Simulation summary

Boltzmann equation in r²SCAN+rVV10 gives Al2WSiON4 (P3m1) (temperature: 300) a r2SCAN+vdW average phonon linewidth-to-frequency ratio at room temperature of 0.2 % and a fractional contribution of intermode tunnelling to κ_ph at room temperature from the phonon Boltzmann equation in r2SCAN of 0.05 %. Boltzmann equation in r²SCAN+rVV10 predicts that α-SnO (P4/nmm) (temperature: 300) has a r2SCAN+vdW average phonon linewidth-to-frequency ratio at room temperature of 4.1 % and a fractional contribution of intermode tunnelling to κ_ph at room temperature from the phonon Boltzmann equation in r2SCAN of 2.55 %.